{"formula": "AlCu", "sg": "#12", "case": "fluorine interstitial neighboring a copper vacancy defect, vacant Cu 2a site, cell choice with β = 125°", "xc": "RPBE", "remark": "not checked against measurements; a lower pair with a displaced host atom isn't counted", "formation energy relative to the most stable F site in the extreme Cu-rich limit, where a native defect has zero formation energy [eV]": 0.17, "formation energy relative to the most stable F site in the extreme Al-rich limit, where a native defect has zero formation energy [eV]": 0.17, "ΔEf relative to the most stable F site (midpoint chemical potentials) [eV]": 0.17}